First-principles data

ordered FeSi₁.₇₅Ge₀.₂₅ (Imm2, No. 44) by HSE06 → hole mass (harmonic mean over directions) 0.256 m_e, energy of mixing from FeGe2 and FeSi2 in the P42/mnm structure 8.249 meV/atom
InGa₂Al₃SbP₅ (R3, No. 146) by r²SCAN → formation energy -0.5 eV/atom
ScRhPtSn (I-4m2), (100) surface, 8.4 Å film by HSE06 → work function 4.0 eV
Sr₂SbBr (R3̄m, No. 166), (112̄0)-oriented surface, 4.7 Å film by HSE06 → surface energy 0.5 J/m2
Cs₂Se, (010)-oriented film, about 10 Å thick, with Rb for the outermost Cs by PBEsol → theoretical band gap 1.7 eV
SiSO (I212121) by RPA@r²SCAN (remark: doubtful: the cell and its end members may not have kept one structure) → energy of mixing from SiS2 and SiO2 in the I-42d structure 101.2 meV/atom
In3AlO6 (P-6m2), (11-20) surface, 6.8 Å film by PBEsol → ionization energy 6.1 eV
YHfTiRh₃ (I4/mmm, No. 139) by SevenNet-0 (machine-learned potential) → volume 18 Å³/atom
ScFeCo₂Sb₂ (Pmn2₁, No. 31), (100)-oriented surface, 8.3 Å film by BEEF-vdW (remark: doubtful: it includes the strain energy of another functional's geometry) → surface energy 1.3 J/m2
In₄GaPAs₄ (Cm, No. 8), Sb_As (site 4 of 4), 12.5% Sb by r²SCAN → lattice constant a 14.10 Å, lattice constant b 4.257 Å, lattice constant c 10.45 Å, mean distance from the doped site to its 4 nearest neighbours 2.738 Å, change in volume per atom 2.220 %
MgHgZn₂Se₂S₂ (Cm, No. 8) by vdW-DF-C09 → mean electron effective mass 0.11 m_e
stannite Cu2ZnGeSe4 (I-42m), Te substituting for Cu, 1 in 10 by r²SCAN → substitution energy 2.8 eV